| Formula | Case | Theory | Result |
|---|---|---|---|
| gas-phase protolysis Ir(EtCp)(CO)2 + N2H4 → Ir(NH2NH)(CO)2 + EtCpH | EtCpH: 1-ethylcyclopentadiene | ωB97X-D3(BJ) | Ir–C bond distance (reacting bond, first reactant) 2.23 Å; BO_Mayer(Ir–C) of the reacting bond in reactant 1 1.79; Hirshfeld charge of Ir in the first reactant 0.04 e; bond distance d(H–N) (reactant 2, reacting bond) 1.02 Å; MBO(H–N) for the reacting bond in the second reactant 0.99 |
| transition state of the gas-phase ligand exchange Ir(EtCp)(cod) + AlH3 → IrH(cod) + AlH2(EtCp) | singlet path, step 1 of 2; cod: 1,5-cyclooctadiene | ωB97X-D3(BJ) | Ir–C separation for the bond that undergoes scission in the reaction 2.17 Å; iridium-carbon bond order from Mayer analysis for the bond that the reaction breaks 1.59; Al–H separation for the bond that undergoes scission in the reaction 1.60 Å; aluminum-hydrogen bond order from Mayer analysis for the bond that the reaction breaks 0.80; Ir–H separation for the bond created by the reaction 2.32 Å; Mayer bond order (MBO) of the Ir–H bond created during the reaction 0.14 |